Simulation summary

Q: What does transition-state theory on rev-vdW-DF2 with r2SCAN+rVV10's prefactor give for an isolated Cr adatom on TiN(111) with O adsorbed at full coverage on the would-be N sites of the next layer (remark: the same calculation in r2SCAN+rVV10 missed its lab check on barriers; an idealized termination)?
A: The single-path hopping rate in the most favorable direction at 25 °C is 8.9e+07 s⁻¹, the single-path hopping rate in the most favorable direction at 100 °C is 6.8e+08 s⁻¹, the single-path hopping rate in the most favorable direction at 250 °C is 6.8e+09 s⁻¹ and the single-path hopping rate in the most favorable direction at 400 °C is 2.4e+10 s⁻¹.